First-principles data

Task: estimate the r2SCAN+rVV10 result for Cs₂KScBr₆ in P2₁/c.
Answer: density 3.76 g/cm³, energy above competing phases 9 meV/atom and cohesive energy 3.61 eV/atom